First-principles data

With DFT-r2SCAN, we obtain for BaSF (space group No. 12) (300 K) a lattice contribution to the thermal conductivity along a within one grain of size 100 nm of 2.2 W/(m·K), a b-axis lattice thermal conductivity of a single 100 nm grain of 2.4 W/(m·K) and a c-axis lattice thermal conductivity of a single 100 nm grain of 1.7 W/(m·K).
Calculations on orthorhombic lead magnesium tungstate (300 K) with DFT-r2SCAN yield a frequency at which the normalised accumulated lattice thermal conductivity reaches 50% of 41 cm-1 and a frequency at which the normalised accumulated lattice thermal conductivity reaches 90% of 323 cm-1.
With DFT-r2SCAN, we obtain for Na2PdS2 (space group Cmc21) a static dielectric constant of 10.8.
With DFT-r2SCAN, we obtain for orthorhombic inverse perovskite Ca₃GeO (space group No. 62) an averaged Ca self-IFC of 95 N/m, an averaged Ge self-IFC of 66 N/m and an averaged O self-IFC of 118 N/m.